Formula	Space group	System	Method	Remark	Result
rhombohedral GeP3	R-3m, no. 166	r2SCAN-relaxed structure	r2SCAN + Boltzmann transport with a constant relaxation time	this method missed its lab check on Hall coefficients for a constant mean free path	ordinary weak-field Hall coefficient at 295 K (negative if electron-like) (field along a) -5.40 ×10⁻¹⁰ m³/C; ordinary weak-field Hall coefficient at 295 K (negative if electron-like) (field along c) -4.60 ×10⁻¹⁰ m³/C; ordinary weak-field Hall coefficient at 295 K (negative if electron-like) (averaged over directions) -5.13 ×10⁻¹⁰ m³/C
tetragonal SrPt2Cd4	P42/mnm, no. 136	r2SCAN-relaxed structure	r2SCAN+SOC + Boltzmann transport with a constant mean free path	the same calculation in r2SCAN missed its lab check; a component's sign depends on the scattering that is assumed	ordinary weak-field Hall coefficient at 295 K (negative if electron-like) (field along a) 0.427 ×10⁻¹⁰ m³/C; ordinary weak-field Hall coefficient at 295 K (negative if electron-like) (field along c) -1.00 ×10⁻¹⁰ m³/C; ordinary weak-field Hall coefficient at 295 K (negative if electron-like) (averaged over directions) -0.050 ×10⁻¹⁰ m³/C
monoclinic PdBi	P21/c, no. 14	geometry optimized at the r²SCAN level, axis convention a < c < b	LAK + Boltzmann transport with a constant relaxation time	the same calculation in r2SCAN missed its lab check on Hall coefficients for a constant mean free path	ordinary weak-field Hall coefficient at 295 K (negative if electron-like) (averaged over directions) 0.968 ×10⁻¹⁰ m³/C
CaPtSi	P213	r2SCAN structure	HSE06 + Boltzmann transport with a constant mean free path	the same calculation in r2SCAN missed its lab check	ordinary weak-field Hall coefficient at 295 K (negative if electron-like) 9.12 ×10⁻¹⁰ m³/C